Simulation summary

Q: What does ωB97M-V//ωB97X-D3(BJ) give for gaseous RuCl4⁺ (doublet, cation of: ruthenium tetrachloride)?
A: The electronic energy of the quartet relative to the doublet is 0.36 eV.

Q: What does r²SCAN+rVV10 give for the reaction HI(g) → I(surface) + 1/2 H2(g) on Al(111) slab, initially bare, with I surface coverage of 7.3 atoms per square nanometre (0.83 nm² surface cell) (remark: this method missed its lab check; a rebuilt layer, which a real surface needn't reach)?
A: The mean reaction energy (from zero up to this coverage) is -1.34 eV.